DFT results

* LaRhIn (C2/m): r2SCAN ε_2^inter(0.5 eV) 55, ε_2^inter(0.75 eV) 34, ε_2^inter(1 eV) 26, ε_2^inter(1.25 eV) 23, ε_2^inter(1.5 eV) 22, ε_2^inter(2 eV) 21
* Ba6N3HBr2 (P-3m1): r2SCAN+rVV10 m_e* (∥ ab) 0.63 m₀, electron effective mass m_e* along the c direction 0.85 m₀
* LiBaBiS3 (lithium barium bismuth sulfide) (Pnma): r2SCAN shifted to the HSE06 gap + spin-orbit coupling zero-frequency electronic refractive index 2.86, high-frequency dielectric constant 8.16, n(589 nm) 3.27, birefringence Δn at long wavelengths 0.298, optical anisotropy Δn (589 nm) 0.444, lowest photon energy with direct absorption coefficient α_dir ≥ 1 μm⁻¹ 1.69 eV
* Mn2Ge2O7 (C2/m): r2SCAN+U m_e* (DOS) 5.5 m₀, CB effective density of states at 300 K 3.2e+20 cm^-3, energy offset of the next same-spin conduction band 0.92 eV, effective mass of holes 1.1 m₀, density of states effective mass of holes 1.9 m₀, effective density of states for holes at T = 300 K 6.7e+19 cm^-3
* Cs2PdSb2 (Cmcm): r2SCAN+rVV10 m_e* (DOS) 1.8 m₀, CB effective density of states at 300 K 5.8e+19 cm^-3, energy separation between the two lowest conduction bands 0.19 eV, effective mass of holes 1.5 m₀, density of states effective mass of holes 3.6 m₀, effective density of states for holes at T = 300 K 1.7e+20 cm^-3
* NiPt2S4 (nickel platinum sulfide) (Fd-3m): r2SCAN m_e* 0.41 m₀
* LaRuGe2 (P21/m): r2SCAN G-modulus 51.6 GPa, Young modulus 134 GPa, Poisson coefficient 0.30, D_calc 7.74 g/cm³, K 109 GPa, universal anisotropy index A^U 0.37
* Na2RhO2F (P-3m1): r2SCAN shifted to the HSE06 gap zero-frequency electronic refractive index 2.01, high-frequency dielectric constant 4.04, n(589 nm) 2.09, birefringence Δn at long wavelengths 0.269, optical anisotropy Δn (589 nm) 0.320, Abbe number (ν_d) 16